harmonic transition-state theory on rev-vdW-DF2 gives the dissociation of adsorbed MoO2N into adsorbed MoO2 and N on Mo/N-terminated β-Mo2N(001) (remark: this method missed its lab check on barriers) a log10(kf/s⁻¹) at 200 °C of 4.0, a log10(kf/s⁻¹) at 300 °C of 5.6, a log10(kf/s⁻¹) at 400 °C of 6.7 and a log10 of the backward rate constant in site⁻¹ s⁻¹ at 300 °C and unit coverages of 0.9.